DFT results

rhombohedral dysprosium gallium germanide DyGa$_3$Ge$_3$ (R3, No. 146), temperature: 300, doping: 21
functional: DFT (r2SCAN)
remark: 4f levels left out
electron conductivity effective mass at n = 10²¹ cm⁻³ and 300 K: 0.41 mₑ
complexity factor N$_v$*K* for n-type doping of 10²¹ carriers/cm³ at room temperature: 4.8
two-signed thermoelectric power at room temperature: 0 μV/K